Calculated properties

Within a mean-field microkinetic model on optB88-vdW//rev-vdW-DF2 (worse than guessing on published processes), a thermal ALD process for TiSi₂ with a Ti(C₆H₆)₂ dose, then a Si₂H₆ dose, on Si/Ti-terminated C54-TiSi₂(131) (cell axes a < b < c) (doses: 10 Pa for 2 s then 100 Pa for 10 s, with 5 s purges) (remark: this model missed its lab check; the model has no sink for the precursor's carbon, so any that stays limits growth; saturation is unsure, as dense layers rebuild the surface; no growth of TiSi2, with solid SiC favoured; that may be false, as this functional puts deposition too far uphill) is found to have a net Si loading per cycle at T = 200 °C of 0.012 atoms/nm², a net Ti loading per cycle at T = 200 °C of 0.0061 atoms/nm², a net Si loading per cycle at T = 300 °C of 0.00 atoms/nm², a net Ti loading per cycle at T = 300 °C of 0.00 atoms/nm², a net Si loading per cycle at T = 400 °C of 0.00 atoms/nm² and a net Ti loading per cycle at T = 400 °C of 0.00 atoms/nm².
Within PBEsol on rescaled r2SCAN geometries, a free-standing 0.46 nm diameter [110] nanowire of Al2Sc (space group Fd-3m) (5 atoms per repeat, as Al3Sc2) is found to have a max. site magnetic moment of 0.19 μ_B, a minimum local magnetic moment (negative if antiparallel to the largest) of 0.00 μ_B and a sum of local magnetic moments per 5-atom cell of 0.40 μ_B.
Within PBEsol ΔSCF on HSE06 geometries, an O atom (bonded to 3 Zr at 1.96 to 2.18 Å; 3.3 Å from the defect's centre; 1.5 Å into the amorphous ZrO2 from the interface) at an O vacancy (charge +1; spin moment 1 μB; 2.8 Å into the amorphous ZrO2 from the interface) in a stack of amorphous ZrO2 on amorphous SiO2 (remark: atoms' shifts narrowly missed their lab check; one small model of the interface; the mean of any spin-split line; includes a wider rearrangement of the stack; atoms move off their sites) is found to have a change in the same atom's O 1s binding energy on introducing the defect of 0.62 eV.
Within r2SCAN meta-GGA, an O atom (bonded to 2 Ga and 1 Zn; 3.78 Å from the defect) at an O vacancy (charge 0; the missing O was bonded to 2 Ga and 1 Zn; nearest metals Ga at 1.3 Å, Zn at 1.8 Å, Ga at 2.4 Å, Ga at 2.9 Å and Zn at 3.5 Å) in a-GaZnO (Ga:Zn = 5:1) (remark: such values missed their lab check; a learned potential made the glass) is found to have a ¹⁷O C_Q of 5.22 MHz and an EFG tensor asymmetry of 0.37.
One impact of a neutral 15 eV Ar atom on amorphous SiO₂ covered with Si-CH₃ at 4.1 per 100 Å² (incident along the normal, aimed at a point 0.1 Å from the highest Si atom, on a line that passes 1.28 Å from H 1.7 Å above the top and 1.40 Å from C 0.8 Å above the top, slab at 0 K, at the moment of the greatest force on the projectile) was studied in r2SCAN meta-GGA (remark: not checked against measurements; one trajectory, not a mean; a learned potential made the glass), where its potential energy referenced to the undisturbed surface and a distant projectile equals 8.31 eV.
Within LDA on r2SCAN+rVV10 geometries, wurtzite ZnO with Sc replacing Zn at the 180° domain wall on (213̄0) (kinked IDB*, kink spacing 2½ cells, migrating by kink motion, charge state +1, one defect per 89 Å² of wall) (remark: not checked against measurements) is found to have a domain-wall motion barrier without the defect, for the same wall area of 0.524 eV.
Si₂Cl₆* dissociation to 2 SiCl₃* on NiSi(111) (mixed Ni/Si termination) with a CO coverage of 6.9 nm⁻² (1.16 nm² of surface per periodic cell) was studied in harmonic transition-state theory on r2SCAN+rVV10//rev-vdW-DF2 (remark: the same calculation in rev-vdW-DF2 missed its lab check on clean surfaces' barriers; the surface itself rearranges; only an estimate, as no saddle converged; may be too fast, as any rise to the separated fragments isn't counted), where its 200 °C forward rate constant, log10(k/s⁻¹) equals -14.8, its 300 °C forward rate constant, log10(k/s⁻¹) equals -10.1, its 400 °C forward rate constant, log10(k/s⁻¹) equals -6.8 and its log10 of the reactive uptake coefficient at 300 °C, excluding site blocking by the layer equals -22.0.
gas-phase ligand exchange between HfH₃(CH₃O) and AlH₃ to form HfH₄ and AlH₂(CH₃O) was studied in ωB97M-V//ωB97X-D3(BJ) (remark: not checked against measurements), where its ΔHr(T = 298 K) equals 85.3 kJ/mol, its Gibbs free energy of reaction at 100 °C and 1 bar equals 85.2 kJ/mol, its Gibbs free energy of reaction at 200 °C and 1 bar equals 84.8 kJ/mol, its Gibbs free energy of reaction at 300 °C and 1 bar equals 84.3 kJ/mol and its Gibbs free energy of reaction at 400 °C and 1 bar equals 83.7 kJ/mol.
Within harmonic transition-state theory on optB88-vdW//rev-vdW-DF2, the reaction AlH3(N(CH3)3)* → AlH3* + N(CH3)3* on Al-terminated Al3Ta(110) precovered with 7.2 Br per nm² (1.4 nm² of surface per periodic cell) (remark: the same calculation in rev-vdW-DF2 missed its lab check on clean surfaces' barriers; the surface itself rearranges; the layer has a lower arrangement that the search missed; may include a further rebuilding of the surface; the saddle is mainly another motion than the bond's breaking; may be too fast, as any rise to the separated fragments isn't counted) is found to have a 200 °C forward rate constant, log10(k/s⁻¹) of 4.3, a 300 °C forward rate constant, log10(k/s⁻¹) of 5.8 and a 400 °C forward rate constant, log10(k/s⁻¹) of 6.8.
Within r2SCAN meta-GGA, 3C-SiC (F-43m) with V on 3.12% of the C sites (1.5×10²¹ cm⁻³) (periodic array of neutral dopants, at the undoped r2SCAN lattice, site symmetry 3m, no spin-orbit coupling) (remark: not checked against measurements; its carriers are neither clearly free nor bound; the conduction band edge is ill-defined) is found to have an energy shift upon doping of the lowest majority-spin level of the split conduction band minimum of -0.726 eV, a spectral weight of the lowest majority-spin level of the split conduction band minimum of 16 %, a doping-induced conduction band edge shift ΔEc for the second split level from the bottom (majority spin) of -0.586 eV, a majority-spin spectral weight of the second-lowest level of the split bottom of the conduction band of 36 %, a doping-induced shift of the third-lowest level into which the conduction band edge splits, majority spin of 0.595 eV and a majority-spin weight of the third-lowest level split from the CBM of 28 %.
the ZrN(100)-supported Ta_5 cluster (bare support) (lowest-energy 3D or upright configuration) was studied in r2SCAN+rVV10 (remark: the program warned about an electronic state), where its minimum Ta–Ta distance within the cluster equals 2.62 Å, its distance to the nearest surface N atom equals 2.06 Å, its Q_Bader of the cluster equals 0.31 e, its sum of the Hirshfeld spin moments of the cluster atoms equals 2.0 μ_B and its E_adh (vs. isolated cluster at its as-adsorbed geometry, positive if bound) equals 12.19 eV.
the reaction Cu(hfac)(cod)(g) + 1/2 HCOOH(g) → Cu(s) + Hhfac(g) + cod(g) + 1/2 CO2(g) (Hhfac: hexafluoroacetylacetone (enol), cod: 1,5-cyclooctadiene, hfac: hexafluoroacetylacetonate) was studied in ωB97M-V with measured sublimation enthalpies (remark: this method missed its lab check), where its change in enthalpy on reaction, ΔH, at 298 K equals 0.01 eV.
A Si atom (in Cl5Si2; bonded to 2 Cl and Si, and to P of the surface) of reacted Si2Cl6 (split into Cl5Si2 (on P) and Cl (on In)) on bare InP(110) (coverage 0.68 per nm²) was studied in HSE06 ΔSCF on r2SCAN+rVV10 geometries (remark: not checked against measurements; other products may be lower), where its Si 2p3/2 binding energy shift relative to Si bonded to 3 Cl and Si in gas-phase Si₂Cl₆ equals -2.13 eV.
A Si atom (bonded to 1 H at 1.49 Å, 1 O at 1.63 Å and 2 Si at 2.32 to 2.36 Å; bonded to the added H; 1.1 Å into the Si from the interface) at a regular Si-Si bond with added 2 H (charge 0; 1.0 Å into the Si from the interface) in a stack of Si₄O₅N₂/Si(001) interface was studied in PBEsol ΔSCF on HSE06 geometries (remark: atoms' shifts narrowly missed their lab check; one small model of the interface; a bond of the stack has broken; the frozen core made Si's shifts 12% too large in test molecules), where its ΔBE(Si 2p) vs. the interior mean of defect-free Si equals 0.89 eV, its Si 2p core-level shift in the initial-state approximation, relative to the average for atoms inside the silicon in the absence of the defect equals 0.37 eV and its final-state contribution to the Si 2p core-level shift relative to the mean line inside defect-free Si equals 0.52 eV.
A Ga atom (bonded to 4 O; 3.90 Å from the defect) at an O vacancy (charge +2; the missing O was bonded to 2 Ga and 1 Zn; nearest metals Zn at 1.6 Å, Ga at 2.2 Å, Ga at 2.6 Å, Zn at 3.2 Å and Ga at 3.3 Å) in a-GaZnO (Ga:Zn = 1:1) was studied in HSE06 on r2SCAN geometries (remark: such values missed their lab check; a learned potential made the glass; includes a lasting rearrangement of the glass; the sign means little, as η is near 1), where its ⁷¹Ga NMR quadrupolar coupling parameter C_Q equals -14.1 MHz.
Interstitial Mn in GaAl7N8 (space group Cm) (an ordered alloy) was studied in HSE06 hybrid DFT (remark: a lower state may be missing; a charge may not be stable; this method missed its lab check on levels), where its spectral width of the emission at room temperature (h⁺ capture, initial q = -1) equals 0.68 eV.
a zirconium adatom on nickel (100) was studied in RPBE (remark: the same calculation in r2SCAN+rVV10 missed its lab check on barriers; the adatom is metastable, as it's lower once it enters or rearranges the surface), where its lowest-barrier direction's hop activation energy equals 0.562 eV and its Ea (exchange mechanism, adatom with surface atom) equals 0.976 eV.
Within r2SCAN+rVV10, a single Ru adatom on Ta(110) with Mn in a quarter of its top layer (remark: not checked against measurements; a lower route may have been missed; the program warned about an electronic state; the clean slab's structure differs between functionals; the added element's arrangement is assumed) is found to have an Ea (exchange mechanism, adatom with surface atom) of 0.982 eV.
MoOCl₄* + SiI₃* -> MoOCl₃* + SiClI₃* on Si-terminated Mo₅Si₃ (110) was studied in optB88-vdW//rev-vdW-DF2 (remark: the same calculation in rev-vdW-DF2 missed its lab check; a much lower path may exist; the path's real top is probably higher; only an estimate, as no saddle converged), where its activation barrier with respect to the separately adsorbed reactants equals 2.45 eV.
Within r2SCAN meta-GGA, the H-Y pair (Hᵢ–Y_Ge) in α-quartz GeO₂ (space group P3₁21) (charge 0, C1 symmetry, local vibrational mode: the highest of 4, mainly a stretch of O-H) is found to have a harmonic vibrational wavenumber of 3439 1/cm, a harmonic wavenumber for a supercell of 72 lattice sites with single-k-point sampling of 3357 1/cm, an ω_harm (defect H → D) of 2505 1/cm and a harmonic vibrational frequency with ¹⁸O substituted for ¹⁶O at an O site 0.98 Å from the defect H atom of 3427 1/cm.
Within RPBE on rescaled r2SCAN geometries, a freestanding 1.91-nm-thick (100)-oriented thin film of OsSi (space group Pm3̄m) (13 atomic layers, Si-terminated on both sides, T = 300 K, transport along [011]) (remark: not checked against measurements; functionals differ widely on its moments) is found to have a ballistic conductance per unit width for a Fermi level shift of -0.2 eV of 15.7 G₀/nm, a ballistic conductance per unit width for a Fermi level shift of -0.1 eV of 15.5 G₀/nm, a ballistic conductance per unit width for a Fermi level shift of +0.1 eV of 12.5 G₀/nm and a ballistic conductance per unit width for a Fermi level shift of +0.2 eV of 11.0 G₀/nm.
the reaction AlH3(N(CH3)3)* → AlH3* + N(CH3)3* on Al-terminated RuAl(100) precovered with 2.5 (EtCp) per nm² (1.61 nm² of surface per periodic cell) was studied in RPBE//rev-vdW-DF2 (remark: the barrier may be too high, as the path starts above the reactants' lowest state; the layer rearranges into a higher form than its reference, and a lower one may exist; the search may have missed a lower arrangement of the layer; only an estimate, as no saddle converged; the clean surface's cell may differ in width), where its transition-state energy relative to that on the clean surface, both referenced to the gas phase equals 1.35 eV.
the second transition state in the aqueous cleavage of the Si-O bond of SiF3-OAl(OH)3⁻ (a cluster model of a silicate of Al) by acid hydrolysis with H3O⁺ (3 further explicit waters, etchant at 1 mol/L, associative path; at this point: H transfer) was studied in ωB97M-V/SMD//B3LYP-D4, where its bond order (Wiberg) of the Si–O linkage to the departing fragment equals 0.61, its q_IAO(central Si) equals 2.01 e and its IAO charge q(O) of the leaving atom equals -0.96 e.
The band of the bend of OH bonded to Hf and Ru (mixed with the antisymmetric Ru-C stretch of CH bonded to two C and Ru; the lower in wavenumber of 2 such; one mode per cell) at the reacting site after the step O-H* + Ru(EtCp)(dmpd) → O-Ru(EtCp)* + Hdmpd (dmpd = 2,4-dimethylpentadienyl) on hydroxylated m-HfO₂(1̄11) surface (OH coverage: 2.3 nm⁻² terminal, 2.3 nm⁻² bridging) (cell covering 1.3 square nanometres) was studied in rev-vdW-DF2 (remark: not checked against measurements; the product may have lower forms), where its per-cell infrared absorption intensity for light polarized normal to the surface equals 8.1 km/mol.
the aqueous cleavage of the Ti-N bond of Ti(OH)3-NHTi(OH)3 (a cluster model of the oxidised surface of a nitride of Ti) by water (helped by NH3) (reactants plus 3 explicit H2O, etchant conc. 1 M, hydrolysis route) was studied in ωB97M-V/C-PCM//B3LYP-D4 (remark: this method missed its lab check; the change with temperature is unreliable; the metal has fewer neighbors than in many solids, so may react far more easily than its film; the metal may hold too few waters; ωB97M-V's barriers on metals are below measured ones; forms with a further bridge, which can be much lower, were left out), where its log10 of the per-bond transition state theory rate in s⁻¹ at 80 °C in 1 M etchant equals 12.1.
Within harmonic transition-state theory on RPBE//rev-vdW-DF2, the reaction Al(hfac)(CH3)* → Al(hfac)* + CH3* on Al/Cu-terminated θ-CuAl2(101) (hfac: hexafluoroacetylacetonate) is found to have a 200 °C forward rate constant, log10(k/s⁻¹) of 4.1, a 300 °C forward rate constant, log10(k/s⁻¹) of 5.6, a 400 °C forward rate constant, log10(k/s⁻¹) of 6.6 and a log10 of the reverse rate constant in s⁻¹ at 300 °C, per site at unit coverages of 9.2.
Sn on Al's site at the threading mixed (a+c) dislocation in AlN (space group P63mc) (Burgers vector 1/3⟨11-23⟩, line along [0001], glide plane (1-100), lowest core structure found, one defect per 10.0 Å of line) was studied in r2SCAN meta-GGA (remark: not checked against measurements), where its core-site defect level (+1/0) above bulk Ev equals 2.06 eV, its core-site defect level (0/-1) above bulk Ev equals 2.21 eV and its +1/-1 charge-state transition energy in the bulk crystal, away from the dislocation, referenced to the bulk valence band edge equals 3.92 eV.
Within rev-vdW-DF2, cyclo[C(CH2CH3)CH2CH2CH2CH] adsorbed on Al-terminated Ni2Al3(10-11) (remark: this method missed its lab check on binding energies) is found to have a free energy of adsorption with harmonic vibrational contributions at 200 °C and 10 Pa of -0.23 eV, a free energy of adsorption with harmonic vibrational contributions at 300 °C and 10 Pa of 0.06 eV and a free energy of adsorption with harmonic vibrational contributions at 400 °C and 10 Pa of 0.34 eV.
Within r2SCAN meta-GGA, O-deficient orthorhombic Pca2_1 Hf₀.₅Zr₀.₅O₂ with uncompensated vacancies on 1.56% of the O sites (uniform switching with polar-spacer interchange, (001) film, ε_biax = +2%, one quasirandom Hf₁₆Zr₁₆O₆₃ cell) (remark: the same calculation in r2SCAN+rVV10 missed its lab check; real films switch at far lower fields) is found to have an intrinsic coercive field for forward switching, from the steepest slope of the energy path of 26.9 MV/cm and an intrinsic Ec from the steepest slope of the path (backward) of 21.9 MV/cm.
Within BEEF-vdW on rescaled rev-vdW-DF2 geometries, near-surface N out-diffusion in tetragonal WSi₂(112) (Si-terminated) (N_sub → N_ads between lowest-energy sites, starting depth ≤ 2.15 Å, weakest-bound of 8 adatoms per cell (9.7 nm⁻²), the rest coadsorbed) (remark: not checked against measurements; the layer reconstructs the surface, and other reconstructions may be lower; the highest saddle may be that of a move along the surface) is found to have an overall activation energy (no ZPE) of 0.96 eV.
the reaction SiH2Cl2* → SiH2Cl* + Cl* on Si-terminated CoSi2(111) precovered with 1.3 iPr-amd per nm² (1.49 nm² cell, iPr-amd: N,N'-diisopropylacetamidinate) was studied in harmonic transition-state theory on rev-vdW-DF2 (remark: this method missed its lab check on clean surfaces' barriers), where its 200 °C forward rate constant, log10(k/s⁻¹) equals 2.3, its 300 °C forward rate constant, log10(k/s⁻¹) equals 4.0, its 400 °C forward rate constant, log10(k/s⁻¹) equals 5.1, its log10 of the reverse rate constant in s⁻¹ at 300 °C, per site at unit coverages equals -2.9 and its log10 of the reactive uptake coefficient at 300 °C, excluding site blocking by the layer equals -8.9.
The band of the antisymmetric Ge-Si stretch of SiH bonded to two Ge and Si (mixed with the motion of the slab's own bonds; one mode per cell) at the reacting site after the step SiH2* → SiH* + H* (bridging neighbouring atoms of two dimers in one row (Ge and Ge)) on otherwise clean silicon(001)-2×1 with a top layer of germanium (cell covering 2.4 square nanometres) was studied in rev-vdW-DF2 (remark: the product may have lower forms), where its d_avg of the bonds involved in the stretching mode equals 2.422 Å.